Simulation summary

Formula & Functional & Remark & Result \\
\hline
trigonal Ag2BaS2 (0001)/rhombohedral SnSb2Te4 (0001) & r2SCAN+rVV10 & - & work of separation 0.54 J/m²; shortest distance across 2.84 Å; interface dipole 0.46 eV \\
tetragonal Zr3GeO8 (001)/cubic ScN (100) & r2SCAN+rVV10 & - & work of separation 1.56 J/m²; shortest distance across 2.03 Å; interface dipole 1.62 eV \\
cubic LuMg (111)/trirutile MgTa2O6 (101) & r2SCAN+rVV10 & this method failed a lab check: work of separation & work of separation 2.33 J/m² \\
P-1 HfZrO4(101) [baddeleyite (-101)] on P21 Te2O5(001) & r2SCAN+rVV10 & - & work of separation 1.28 J/m²; shortest distance across 1.94 Å; interface dipole -1.36 eV \\